Simulation summary

According to HSE06 on r2SCAN geometries, an O atom (bonded to 1 Ga and 3 Zn; 2.67 Å from the defect) at interstitial H (charge +1; as a hydroxyl; nearest metals Zn at 2.5 Å, Zn at 2.5 Å, In at 2.7 Å, Ga at 3.0 Å and Ga at 3.0 Å) in a-InGaZnO4 (cooling rate 270 K/ps) (remark: such values missed their lab check; a learned potential made the glass) has a ¹⁷O QCC (C_Q) of -1.76 MHz.